Nb2MnFe2Al [Cmcm] | optB88-vdW | magnetization M: 0.6 Bohr magnetons per atom
Ba3GeO [Pnma], (001)-oriented surface, slab thickness = 7.4 Å | r2SCAN meta-GGA | VBM depth below vacuum: 1.8 eV
Ba3Cu2Si4 [C2/m], (110)-oriented surface, slab thickness = 7.7 Å | DFT-LDA | work function φ: 2.9 eV
MnIr2Al3 [P4/mmm], (110)-oriented surface, slab thickness = 8.3 Å | HSE06 hybrid DFT | calculated electronic band gap: 0.0 eV
Co5NiS8 [F-43m], Cu_Ni, 1/4 substitution | HSE06 hybrid DFT (remark: doubtful: the cells may be in different spin or electronic states, so their differences needn't come from the stated change) | electronic DOS in a window of about ±0.4 eV centered on the Fermi energy: 0.336 states/eV per atom
HfZrAg2 [Cmm2] | AM05 | electronic DOS in a window of about ±0.4 eV centered on the Fermi energy: 0.539 states/eV per atom
RuAgCu2, (11-20) slab, approximately 8 Å thick, with Rh on the outermost Ag sites | r2SCAN meta-GGA | calculated electronic band gap: 0.0 eV
Hf2GaN [R-3m] | PET-MAD-S 1.6 (machine-learned potential) (remark: without LO-TO splitting) | highest-frequency Γ mode without LO–TO splitting: 530 cm⁻¹